Calculated properties

Calculations on Ba replacing La (BaLa) in KLaTi<sub>2</sub>O<sub>6</sub> (space group P4/mmm, #123) (site fraction 1/4) with r2SCAN (remark: doubtful: the moment doesn't fit the electron count, so bands are partly filled on this k-mesh) yield a net spin moment of the cell of 0.552 μB and a largest spin moment on one atom of 0.033 μB.